First-principles data

Lu₃Sc₃Ru₄Al₂ [#139] by OFR2 (remark: doubtful: it includes the strain energy of another functional's geometry) => mixing enthalpy with respect to P4/mmm Sc₃Ru₂Al and P4/mmm Lu₃Ru₂Al 10.55 meV atom⁻¹